Calculated properties

1st TS for Hf-O cleavage with HF2⁻(aq) as the etching species and the Hf(OH)3-OHf(OH)3 cluster standing in for HfO2, no further explicit waters, etchant at 1 mol/L, a path on which the metal first binds the new group; at this point: Hf-F forms and H transfer; ωB97M-V/SMD//B3LYP-D4; Wiberg bond order between the central Hf and the leaving O 0.89; intrinsic atomic orbital (IAO) charge on the Hf center 1.82 e; IAO atomic charge on the departing O atom -0.87 e; forming-bond Hf–F Wiberg index 0.06